crystal	functional	remark	energy change on moving the defect from bulk Al3Sc to the boundary (negative if energetically favourable) [eV]
diffusion of the pair of substitutional P and a vacancy on Al sites along the Σ11 (113)[1-10] symmetric tilt grain boundary in L12 Al3Sc	RPBE	not checked against measurements	-0.56